First-principles data

Task: estimate the r²SCAN result for YAl2Si2 [#164].
Answer: rms displacement along one axis at 298 K (Y) 0.080 Å, rms displacement along one axis at 298 K (Al) 0.089 Å and rms displacement along one axis at 298 K (Si) 0.081 Å